Calculated properties

LaAu2In2 (I4/mmm)
functional: r2SCAN
magnetic moment: 0.0 μB/atom